Computed values

vdW-DF2 run on tetragonal CeOBiS2 [P4/nmm] (remark: doubtful: it includes the strain energy of another functional's geometry) finished: formation energy = -1.88 eV per atom